Simulation summary

crystal & system & theory & remark & result \\
\hline
single Ti atom adsorbed on the Rh(111) surface at a biaxial tensile strain of 3% & - & RPBE & the same calculation in r2SCAN+rVV10 missed its lab check on metal adatoms & adsorption energy from the free atom (negative if bound) -6.089 eV \\
the third transition state in the aqueous cleavage of the Si-N bond of Si(NH2)2-NH in the ring Si(NH2)2NH(SiH2NH)3 (a cluster model of silicon nitride) by HF2⁻ & 3 further explicit waters, etchant at 1 mol/L, associative path; at this point: Si-N breaks & B3LYP-D4/C-PCM & - & Si-N distance (bond to the leaving group) 2.494 Å; magnitude of the imaginary frequency 127 cm-1 \\
amorphous Ga-Zn mixed oxide with a molar Ga-to-Zn ratio of 5:1 & O atom (bonded to 3 Ga; 3.83 Å from the defect) at interstitial H (charge +1; as a hydroxyl; nearest metals Ga at 2.4 Å, Zn at 2.6 Å, Ga at 2.6 Å, Zn at 3.1 Å and Ga at 3.1 Å) & r2SCAN & not checked against measurements; a learned potential made the glass; includes a lasting rearrangement of the glass; without the cell's charged background, about 0.2 eV higher per unit of positive charge; with the core hole its sign may differ & initial-state O 1s binding-energy shift (relative to its element's mean in the defect-free film) 0.13 eV; initial-state O 1s binding-energy shift (relative to the same atom without the defect) 0.12 eV \\
Ti substituting for Si at the coincidence interface of C54 TiSi$_2$(001) with N-terminated wurtzite AlN(000$\bar{1}$) & substituting for Si 2.9 Å from the interface plane, one antisite atom per 0.79 nm², matched at 4:9 surface cells, rotated by 0.1°, AlN strained by 2.5% and 1.9%, with a the shortest axis and c the longest & r2SCAN & not checked against measurements; an idealized interface, with no sites tried inside the AlN & segregation energy from a substitutional site in bulk TiSi2 (negative if bound) -2.39 eV \\
amorphous In-Ga-Zn oxide (In:Ga:Zn = 4:2:3) & Zn atom (bonded to 3 O; to 4 O without the defect; 1.94 Å from the defect) at an O vacancy holding one H (charge -1; as H on metal; the missing O was bonded to 1 In, 1 Ga and 2 Zn; nearest metals Ga at 1.7 Å, Zn at 1.9 Å, Zn at 1.9 Å, In at 2.6 Å and Ga at 3.2 Å) & LAK on r2SCAN geometries & such values missed their lab check; a learned potential made the glass; metals trap two of the electrons, and in HSE06 such forms are almost never as stable as charge +1 & quadrupole coupling C_Q of ⁶⁷Zn 27.8 MHz \\
structurally rearranged OH-functionalized amorphous Al$_2$O$_3$ that has adsorbed 1.8 HF molecules per square nanometer & reaction HF(g) → HF(surface, split or whole), 1.11 nm² supercell & RPBE//r2SCAN+rVV10 & not checked against measurements; a rebuilt layer, which a real surface needn't reach; one patch of a glass that a learned potential made & mean reaction energy (from 0.9 per nm² up to this coverage) -0.83 eV \\
a shorted capacitor of wurtzite Al0.67Sc0.33N (0001) between Mo(110) electrodes & 8 cation planes thick, ordered alloy with zigzag chains of the rarer cation, bcc Mo strained to fit the film, abrupt single-domain model, with 1/3 N removed and 1/3 O added for each outermost cation at its top interface, polarized toward the top interface & LDA on r2SCAN+rVV10 geometries & not checked against measurements & out-of-plane electric field in the film (negative if it opposes the polarization) -0.9 MV/cm \\
CdF$_2$(111) surface & reaction CdBr2* → Cd vacancy + CdBr2(g) at a top Cd atom (originally bonded to 7 F), 1.50 nm² supercell & RPBE//r2SCAN+rVV10 & not checked against measurements & desorption energy of the etch product 1.80 eV \\